## tetragonal ordered In0.25Al0.75P0.5As0.5 in P-4m2, Be at the Al position (next to 2 As and 2 P), 1 out of 12
DFT-HSE06 results
computed highest occupied to lowest unoccupied eigenvalue gap: 0.000 eV

## CuIn2AsS2 in I-4m2, P substituting for S, 1 in 10
DFT-r2SCAN results
computed highest occupied to lowest unoccupied eigenvalue gap: 0.000 eV

## orthorhombic B4PAsSb2 in Pmm2, S at the As position, 1 out of 8
SOGGA results
computed highest occupied to lowest unoccupied eigenvalue gap: 0.000 eV

## AcOH in R-3m, N substituting for O, 1 in 8
HISS results
computed highest occupied to lowest unoccupied eigenvalue gap: 2.432 eV
total spin magnetic moment of the cell: 1 Bohr magnetons
maximum atom-resolved spin moment: 0.803 Bohr magnetons

## wurtzite magnesium selenide in P6_3mc, Pt at the Mg position, 1 out of 24
SCAN results
computed highest occupied to lowest unoccupied eigenvalue gap: 0.783 eV

## orthorhombic Sr3VN3 in Cmcm, neutral missing Sr atom (site 1 of 2), 28 atoms per supercell
DFT-HSE06 results
computed highest occupied to lowest unoccupied eigenvalue gap: 0.718 eV
total spin magnetic moment of the cell: 2 Bohr magnetons
maximum atom-resolved spin moment: 0.557 Bohr magnetons

## delafossite silver indium oxide in R-3m, Zr at the Ag position, 1 out of 16
DFT-PBEsol results
computed highest occupied to lowest unoccupied eigenvalue gap: 0.000 eV

## tetragonal lanthanum vanadate, Ru at the vanadium position, 1 out of 6
DFT-HSE06 results
computed highest occupied to lowest unoccupied eigenvalue gap: 1.913 eV
total spin magnetic moment of the cell: 1 Bohr magnetons
maximum atom-resolved spin moment: 0.661 Bohr magnetons

## tetragonal RaCdSbF in P4/nmm, neutral Cd on the Sb site, 32 atoms per supercell
DFT-HSE06 results
computed highest occupied to lowest unoccupied eigenvalue gap: 0.000 eV

## triclinic Ca2AlGeAs in P-1, neutral missing As atom, 30 atoms per supercell
DFT-PBEsol results
computed highest occupied to lowest unoccupied eigenvalue gap: 0.000 eV

## cubic Ba3Ru4Ga4 in I-43m, Sr at the Ba position, with 16.7% strontium
SG4 results
computed highest occupied to lowest unoccupied eigenvalue gap: 0.000 eV

## monoclinic MgPb2SnTe4 in P2/m
AM05 results
computed highest occupied to lowest unoccupied eigenvalue gap: 0.141 eV